Simulation summary

an added K atom in a-Ta3N5 (E_F at midgap) was studied in PBEsol on r2SCAN geometries (remark: not checked against measurements; a learned potential made the glass), where its most stable charge state equals 1 e. polar orthorhombic (Pca21) Hf0.5Zr0.5O2 with Ta on 12.5% of the cation sites and N on 6.25% of the anion sites (fully relaxed Hf14Zr14Ta4O60N4 supercell, one special quasi-random structure) was studied in HSE06 (remark: not checked against measurements), where its average high-frequency dielectric constant ε_∞ equals 4.85. Within binary-encounter-Bethe (BEB) theory on G0W0 levels//ωB97X-D3(BJ), gaseous SiH2FBr (name: bromofluorosilane) (remark: not checked against measurements) is found to have an electron energy at the ionization cross section maximum of 72 eV. Within ωB97M-V/SMD//B3LYP-D4, Si–N bond cleavage in the silicon nitride cluster model Si(NH2)(OH)2-NH2 by HF with H3PO4 in aqueous solution (extra explicit H2O: 3, etchant: 1 mol/L, preassociated, mechanism: associative) (remark: this method missed its lab check) is found to have a reactant complex (RC) electronic energy relative to infinitely separated reactants of -81.5 kJ mol⁻¹, a ΔE_elec of TS1 (Si-O formation) vs. separated reactants of -72.8 kJ mol⁻¹, an electronic energy of adduct IM1 with respect to the separated reactants of -158.9 kJ mol⁻¹, an electronic energy of the second transition state relative to the separated reactants (Si-F forms and 2 H transfers) of -110.7 kJ/mol, a ΔE_el(separated reactants → adduct IM2) of -187.4 kJ mol⁻¹ and an electronic energy of the third transition state (Si–O bond breaking) with respect to the separated reactants of -131.0 kJ mol⁻¹.